First-principles data

Q: What does DFT (r2SCAN) give for Co4ZrTiSi4 [Pmmn, No. 59] (2 + 2 superlattice)?
A: The mean Ti–neighbor distance (16 nearest neighbors) is 2.922 Å.